According to DFT (PBE), a two-dimensional crystal of Ta4SeTe (uniaxial strain of +2.25% in the sheet plane, transverse to the shortest primitive vector) (remark: doubtful) has a work function of 3.8 eV.

At the DFT (PBEsol) level, tetragonal InH2F (P4/mmm, tetragonal) (-1% equibiaxial strain in (001)) shows a density of states within about 0.2 eV of the Fermi level of 0.067 states/eV per atom, an energy relative to the unstrained cell of 1.256 meV/atom and a mean in-plane stress, positive in tension of -1.348 GPa.

According to SevenNet-l3i5 (machine-learned potential), monoclinic Pd4SiGe3 (Pm, monoclinic) has a volume of 16 Å³ per atom.

According to DFT-LDA, BePbSTe (R3m) has a mean Fermi velocity of 11.04 10⁵ m/s.